crystal, case, theory, remark, transition level ε(1+/1-) measured down from the CBM [eV]
substitutional Cl at the O site in low-density amorphous InGaZnO₄ (ρ = 5.53 g/cm³), at an O site with original bond lengths of 1.81 and 1.90 Å (Ga–O) and 2.14 Å (In–O), DD-PBE0, "a learned potential made the glass; not checked against measurements; one site in one model; the ion has left its site, so it's more like an interstitial near a neutral vacancy", 0.00